Calculated properties

We ran PET-MAD-S 1.6 (machine-learned potential) on ordered InP0.8As0.2 (R-3m) and found that its lowest zone-center optical phonon frequency (negative if imaginary) is 50.61 cm-1.
When Sc5Pd4Al (P4/mmm) is calculated with DFT-PBEsol, the lowest zone-center optical phonon frequency (negative if imaginary) is 54.95 cm-1.
We ran EAM (force field) on Mg2Au2Ag3 (C2/m) and found that its lowest zone-center optical phonon frequency (negative if imaginary) is 62.17 cm-1.
When Sc2Zr2N3 (C2/m) is calculated with SevenNet-0 (machine-learned potential), the lowest zone-center optical phonon frequency (negative if imaginary) is 127.8 cm-1.
When Rb2TeAt6 (I4/m) is calculated with DFT-PBEsol, the lowest zone-center optical phonon frequency (negative if imaginary) is 20.09 cm-1.
When Ni3Sb (I4/mmm) is calculated with PET-OMat-S (machine-learned potential), the lowest zone-center optical phonon frequency (negative if imaginary) is 99.08 cm-1.
We ran DFT-PBEsol on ZrPdAg (P63/mmc) and found that its lowest zone-center optical phonon frequency (negative if imaginary) is -37.45 cm-1.
We ran PET-OMat-S (machine-learned potential) on ScTaRuFe (F-43m) and found that its lowest zone-center optical phonon frequency (negative if imaginary) is 160.2 cm-1.
We ran DFT-PBEsol on Ta3Au2 (I4/mmm) and found that its lowest zone-center optical phonon frequency (negative if imaginary) is 95.46 cm-1.
When BaCuAs (P213) is calculated with PET-OMAD-S+D3(BJ) (machine-learned potential), the lowest zone-center optical phonon frequency (negative if imaginary) is 57.44 cm-1.
When SrThCl6 (R-3) is calculated with PET-OMat-S+D3(BJ) (machine-learned potential), the lowest zone-center optical phonon frequency (negative if imaginary) is 47.56 cm-1.
When Ni2AuCu (I-4m2) is calculated with DFT (r2SCAN) (remark: doubtful), the lowest zone-center optical phonon frequency (negative if imaginary) is 30.92 cm-1.
When In2SSeTe (Cm) is calculated with rVV10, the lowest zone-center optical phonon frequency (negative if imaginary) is -26.72 cm-1.
When GaSn2Sb (I-42d) is calculated with MACE-MPA-0 (machine-learned potential), the lowest zone-center optical phonon frequency (negative if imaginary) is 41.34 cm-1.
We ran DFT-PBEsol on Li2RuSnO6 (Pnn2) and found that its lowest zone-center optical phonon frequency (negative if imaginary) is 54.95 cm-1.
We ran DFT-PBEsol on AcHO2 (P21) and found that its lowest zone-center optical phonon frequency (negative if imaginary) is 95.71 cm-1.
We ran DFT-PBEsol on LaY5Sb6 (C2/m) and found that its lowest zone-center optical phonon frequency (negative if imaginary) is 68.55 cm-1.
When CaIn2Ir4Ge4 (I-42m) is calculated with DFT-PBEsol, the lowest zone-center optical phonon frequency (negative if imaginary) is 63.80 cm-1.
When Y4AsTe3 (I4/mmm) is calculated with PET-OMat-S (machine-learned potential), the lowest zone-center optical phonon frequency (negative if imaginary) is 39.91 cm-1.
When Sn4Bi2P (R-3m) is calculated with MACE-MPA-0 (machine-learned potential), the lowest zone-center optical phonon frequency (negative if imaginary) is 37.78 cm-1.
We ran SevenNet-0 (machine-learned potential) on RbTiSe2 (C2/c) and found that its lowest zone-center optical phonon frequency (negative if imaginary) is 19.10 cm-1.
We ran EAM (force field) on Ti2TaCu6 (P6/mmm) and found that its lowest zone-center optical phonon frequency (negative if imaginary) is -46.87 cm-1.
We ran PET-OMat-S (machine-learned potential) on ZrCu2Ga (P63/mmc) and found that its lowest zone-center optical phonon frequency (negative if imaginary) is 101.8 cm-1.
When RhPt2Al4 (R-3m) is calculated with PET-OMat-S (machine-learned potential), the lowest zone-center optical phonon frequency (negative if imaginary) is 87.26 cm-1.